Calculated properties

[HSE06 on r2SCAN geometries] amorphous oxide with a metal composition of In:Ga:Zn = 4:1:1, In atom (bonded to 6 O at 2.10 to 2.53 Å), defect-free, quenched sample 4 (remark: such values missed their lab check, which had only other elements; a learned potential made the glass): ¹¹⁵In quadrupole coupling C_Q (eQV_zz/h) = -110 MHz
[binary-encounter-Bethe (BEB) theory on Hartree-Fock orbitals with an ωB97M-V threshold] gaseous TeO2, name: tellurium dioxide (remark: not checked against measurements): maximum total electron ionization cross section σ_max = 6.85 Å², peak position of the electron-impact ionization cross section = 82 eV